Simulation summary

Task: estimate the PBE result for AsKS₂ (space group R3̄m).
Answer: E_f -0.6 eV per atom

Task: estimate the rSCAN result for K4HBr3 (space group Pm-3m) (remark: doubtful: it includes the strain energy of another functional's geometry).
Answer: E_f -1.6 eV per atom